Simulation summary

(311)-oriented cubic Ni4TiGeO8 surface (#216); r2SCAN+U; surface formation energy: 1.80 J m-2
CaIr2GaSi (P4/nmm), (104) surface; r2SCAN meta-GGA; surface formation energy: 1.62 J m-2
(111)-oriented monoclinic AgHgSbSe2 surface (#11); r2SCAN+rVV10 (remark: perhaps lowered by a distortion); surface formation energy: 0.20 J m-2
(10-11)-oriented Hf2AlC MAX phase surface; DFT (PBEsol); surface formation energy: 2.27 J m-2
(100)-oriented cubic Ti8CN7 surface (#225); r2SCAN meta-GGA; surface formation energy: 1.50 J m-2
SrAg4Cd (Cmmm), (201) surface; r2SCAN meta-GGA; surface formation energy: 0.79 J m-2
(31-1)-oriented monoclinic Ho4MgS7 surface (#12); r2SCAN+rVV10; surface formation energy: 0.79 J m-2
(113)-oriented tetragonal TbCuAsH surface (#129); r2SCAN meta-GGA; surface formation energy: 1.11 J m-2
(001)-oriented monoclinic LuSbS3 surface (#11); r2SCAN+D4; surface formation energy: 0.11 J m-2
(11-20)-oriented rhombohedral LaWN3 surface (#161); r2SCAN meta-GGA; surface formation energy: 1.43 J m-2
CaNdCoO4 (I4mm), (001) surface, no spin; r2SCAN+U (remark: may be polar); surface formation energy: 1.28 J m-2
CaEuTbNbO6 (P-1), (1-10) surface; r2SCAN meta-GGA (remark: may be polar); surface formation energy: 1.20 J m-2